Simulation summary

Pd4AuZn5 [P4/mmm] was studied in r2SCAN, where its N(EF) equals 0.24 per eV per atom.